Computed values

BLYP predicts that SrPt4B [P6/mmm] has a density of states within about 0.4 eV of the Fermi energy of 0.502 states/eV per atom.